Pmmn Cu3Al(001) on I-42d ZnSiAs2(110)
functional: r²SCAN+rVV10
remark: this method failed a lab check: work of separation
work of separation: 1.47 J/m²

V(110) on ZrO2(110) (polar orthorhombic hafnia structure)
functional: r²SCAN+rVV10
remark: this method failed a lab check: a work of adhesion's change between two substrates
work of separation: 2.53 J/m²
work of adhesion (at most twice the metal's surface energy): 2.53 J/m²
contact angle: 97.8 degrees

Ia-3 La2O3(110) on F-43m GaP(110)
functional: r²SCAN+rVV10
work of separation: 1.41 J/m²
shortest distance across: 1.91 Å
interface dipole: -3.30 eV

Fm-3m SnTe(100) on Ibam Ba2ZnSb2(010)
functional: r²SCAN+rVV10
work of separation: 0.673 J/m²
shortest distance across: 3.07 Å
interface dipole: 1.51 eV

W(100) [Im-3m] on top of Nb2C(100) [Pnma]
functional: r²SCAN+rVV10
work of separation: 5.79 J/m²
shortest distance across: 2.26 Å
contact potential: 0.734 eV

Cr(110) on TiN(110) (rock salt structure)
functional: r²SCAN+rVV10
work of separation: 3.69 J/m²
work of adhesion (at most twice the metal's surface energy): 3.69 J/m²
contact angle: 79.8 degrees
spacing: 1.91 Å

Si-terminated Ti3SiC2(0001)/Mo(110) interface
functional: r²SCAN+rVV10
work of separation: 4.85 J/m²
work of adhesion (at most twice the metal's surface energy): 4.85 J/m²
contact angle: 64.0 degrees
spacing: 2.01 Å

I4/mcm Pt3Ge(101) on P-3m1 MgO2H2(0001)
functional: r²SCAN+rVV10
remark: this method failed a lab check: work of separation
work of separation: 0.484 J/m²

Fm-3m Au(100) on Fm-3m NaBr(100)
functional: r²SCAN+rVV10
remark: this method failed a lab check: work of separation
work of separation: 0.474 J/m²

LaMg3(110) [Fm-3m] on top of AlN(11-20) [P63mc]
functional: r²SCAN+rVV10
remark: this method failed a lab check: work of separation
work of separation: 1.77 J/m²

Pb(100) [Fm-3m] on top of ZnS(110) [F-43m], coincidence cell 2
functional: r²SCAN+rVV10
remark: this method failed a lab check: work of separation
work of separation: 0.363 J/m²

AgCl(100) [Fm-3m] on top of BaNb2O6(021) [C2221]
functional: r²SCAN+rVV10
work of separation: 0.629 J/m²
shortest distance across: 2.24 Å
interface dipole: 0.614 eV

W(110) on Ta-ended Ta2AlC(0001) (211 MAX structure)
functional: r²SCAN+rVV10
work of separation: 6.06 J/m²
work of adhesion (at most twice the metal's surface energy): 6.06 J/m²
contact angle: 56.6 degrees
spacing: 2.42 Å

NbIr3(110) [Pm-3m] on top of CeO2(110) [Fm-3m]
functional: r²SCAN+rVV10
remark: this method failed a lab check: work of separation
work of separation: 3.00 J/m²

Mg3NF3(100) [Pm-3m] on top of CaMg2N2(0001) [P-3m1]
functional: r²SCAN+rVV10
work of separation: 1.11 J/m²
shortest distance across: 1.99 Å
interface dipole: -0.168 eV

Fm-3m Al(111) on Fm-3m RbBr(100)
functional: r²SCAN+rVV10
remark: this method failed a lab check: work of separation
work of separation: 0.266 J/m²